First-principles data

Mg on Al's site in Al4GeO8 in C2/m (site 4i at 0.24 0 0.64, in the growth that favours it most) was studied in r2SCAN with HSE06 band edges (remark: further charges may be stable), where its midgap formation energy equals 0.32 eV.
Ge-site As in SrCa3Ge2 in Pmc21 (site 2b at 0.5 0.15 0.28, in the growth that favours it most) was studied in r2SCAN with HSE06 band edges, where its midgap formation energy equals -0.11 eV.
Within r2SCAN with HSE06 band edges, O-site Cl in Mg5CdO6 in C2/m (site 8j at 0.24 0.18 0.24, in the growth that favours it most) is found to have a midgap formation energy of 2.90 eV.
An O vacancy in CsNaTiO3 in Cmcm (site 8e at 0.29 0 0, in the growth that favours it most) was studied in r2SCAN with HSE06 band edges (remark: further charges may be stable), where its midgap formation energy equals -0.42 eV.
Within r2SCAN with HSE06 band edges, Be-site Li in chalcopyrite BeSnP2 (in the growth that favours it most) is found to have a midgap formation energy of 0.83 eV.
H in an interstitial position in thortveitite-type Y2Si2O7 (in the growth that favours it most) was studied in r2SCAN with HSE06 band edges, where its midgap formation energy equals 1.21 eV.
Ho on Sb's site in GeSb4S7 in P21/m (site 2e at 0.85 0.25 0.45, in the growth that favours it most) was studied in r2SCAN+rVV10 with HSE06 band edges (remark: further charges may be stable), where its midgap formation energy equals 0.40 eV.
An As self-interstitial in wurtzite AlAs (in the growth that favours it most) was studied in r2SCAN with HSE06 band edges (remark: further charges may be stable), where its midgap formation energy equals 3.16 eV.